Calculations on the (110) facet of cadmium monoxide (No. 225) (8.3 Å thin film) with r²SCAN+rVV10 (remark: doubtful: it includes the strain energy of another functional's geometry) yield a surface energy γ of 1.72 J/m^2. When CdO (Fm-3m) is measured, the mean surface energy is 0.5 J/m² (rough surface enthalpy from heat of dissolution of powder, heat of solution calorimetry).